Calculated properties

Ca2Fe2Sn2C (C2/m)
functional: DFT-r2SCAN
remark: doubtful: it includes the strain energy of another functional's geometry
enthalpy of formation: -0.1 eV per atom

TlNiInF6 (P312)
functional: DFT-r2SCAN
enthalpy of formation: -2.4 eV per atom